Simulation summary

Task: estimate the r2SCAN+U fit to orders result for RbVF$_{3}$ (P6$_{3}$/mmc, #194) (transition: Néel).
Answer: Néel temperature in the mean-field approximation from a fit to the energies of magnetic configurations 384 K, Curie–Weiss temperature Θ$_{CW}$ from exchange parameters fitted to magnetic orderings -387 K, magnon band width W$_{mag}$ (fit to spin configurations) 53 meV and magnon speed from a fit to the energies of magnetic configurations 20.0 km s⁻¹
When RbVF3 (cubic perovskite, Pm-3m) is measured, the Curie-Weiss temperature is -190 K (magnetic susceptibility).

Task: estimate the r2SCAN+U+rVV10 fit to orders, mean field result for Fe2OCl4 (Cmc21) (transition: Néel).
Answer: Néel temperature in the mean-field approximation from a fit to the energies of magnetic configurations 818 K

Q: What does r2SCAN+rVV10 fit to orders, mean field give for Re(PO4)F (P-1) (transition: Néel)?
A: The Néel temperature in the mean-field approximation from a fit to the energies of magnetic configurations is 113 K.

Q: What does r2SCAN fit to orders, mean field give for MnO2 (I4/m) (transition: Néel)?
A: The Néel temperature in the mean-field approximation from a fit to the energies of magnetic configurations is 184 K.

Task: estimate the r2SCAN+U fit to orders, mean field result for Rb$_{2}$LiFeF$_{6}$ (P4/mmm, #123) (transition: Néel).
Answer: Néel temperature in the mean-field approximation from a fit to the energies of magnetic configurations 380 K

Task: estimate the r2SCAN+U fit to orders, mean field result for Cs2NiPdF6 (P4/mmm) (transition: Néel).
Answer: Néel temperature in the mean-field approximation from a fit to the energies of magnetic configurations 899 K

Q: What does r2SCAN+U+rVV10 fit to orders, mean field give for CsCoCl$_{3}$ (Pm-3m, #221)?
A: The Néel temperature in the mean-field approximation from a fit to the energies of magnetic configurations is 254 K.

Q: What does r2SCAN+U fit to orders, mean field give for Ga$_{3}$MoO$_{6}$ (R-3, #148) (transition: Néel)?
A: The Néel temperature in the mean-field approximation from a fit to the energies of magnetic configurations is 1862 K.

Q: What does r2SCAN fit to orders, mean field give for Sr$_{2}$Mn$_{2}$BiAs$_{3}$ (Imm2, #44) (transition: Néel)?
A: The Néel temperature in the mean-field approximation from a fit to the energies of magnetic configurations is 1267 K.

Task: estimate the r2SCAN+U fit to orders result for CrVO$_{3}$ (R-3, #148) (transition: Néel).
Answer: Néel temperature in the mean-field approximation from a fit to the energies of magnetic configurations 216 K, Curie–Weiss temperature Θ$_{CW}$ from exchange parameters fitted to magnetic orderings -48 K, magnon band width W$_{mag}$ (fit to spin configurations) 58 meV and magnon speed from a fit to the energies of magnetic configurations 7.1 km s⁻¹

Task: estimate the r2SCAN+U+rVV10 fit to orders, mean field result for ilmenite-type NaMnCl$_{3}$.
Answer: Néel temperature in the mean-field approximation from a fit to the energies of magnetic configurations 16 K

Q: What does r2SCAN+U+rVV10 fit to orders, mean field give for Mn$_{2}$OI$_{2}$ (I4/mmm, #139) (transition: Néel)?
A: The Néel temperature in the mean-field approximation from a fit to the energies of magnetic configurations is 393 K.